crystal & method & remark & result \\
\hline
spinel zinc silicate & r²SCAN & - & net spin moment 0.00 μB/atom \\
cubic C(100) contacted by tetragonal W$_5$Si$_3$(100), coincidence cell 2 & r²SCAN+rVV10 with HSE06 band edges & this method failed a lab check: a barrier's change between two metals on one substrate & electron barrier height 3.98 eV; hole barrier height 1.32 eV \\